When Cu2MoO5 (space group C2/m) is calculated with r2SCAN+U, the magnetic moment per atom is 0.00 μ_B/atom.